According to PBEsol ΔSCF on r2SCAN+rVV10 geometries, a surface Pt atom (bonded to 11 Pt, and to Al of the adsorbate; 2.2 Å below the adsorbate-free surface's top heavy atom; one of 3 alike) beside the adsorbed product of the step AlMe2* → AlMe* + Me* (earlier: AlMe3 monomer dissociates at its bond to Me) on uncovered (111) face of platinum (adsorption density 0.94 nm⁻²) (remark: its lab check passed, but had no case like this; one Me had left the Al atom beforehand, which the equation doesn't show; the program warned about the relaxation's electronic state; the product may have lower forms) has a BE(Pt 4f7/2) relative to the Fermi edge with single-line experimental calibration of 71.10 eV and a Pt 4f7/2 CLS relative to the substrate component of 0.04 eV.